Compound  Symmetry  System  Method  Remark  Result
BaAg2InSn  Imm2, orthorhombic  -  r2SCAN  -  atomic volume 27.3 Å^3/atom
CaZnGa  P63/mmc, hexagonal  at a pressure of 0.5 GPa  HSE06  -  lowest optical-branch frequency at the BZ center (negative for an imaginary mode) 43.32 cm-1
GaPSSe3  P1, triclinic  -  PET-OMat-S+D3(BJ) (machine-learned potential)  -  atomic volume 24.2 Å^3/atom
SrCd2As2O8  R-3, rhombohedral  -  r2SCAN  -  me* 0.30 mₑ
K3Ag3P2  R-3m  -  HSE06  -  computed E_gap 1.84 eV
ScPd4CuGa2  P4/mmm, tetragonal  -  rev-vdW-DF2  doubtful: it includes the strain energy of another functional's geometry  ΔHf -0.63 eV/atom
LaCoPoO6  P312, trigonal  -  PBEsol  without LO-TO splitting  highest-frequency Γ mode without LO–TO splitting 640 cm-1
MgHfCu4  F-43m, cubic  -  PET-MAD-S 1.6 (machine-learned potential)  -  polycrystalline longitudinal sound velocity 4.823 km/s; isotropic aggregate VS 2.627 km/s; θD from the mean sound velocity 361.1 K